Crystal & Space group & Theory & Remark & E$_{mix}$ (ref. LiH$_{3}$O$_{2}$ and LiH$_{3}$S$_{2}$, both C2/m) [meV atom⁻¹] \\
\hline
LiH$_{3}$SO & C2/m & RPA@r2SCAN & doubtful: the cell and its end members may not have kept one structure & 84.20 \\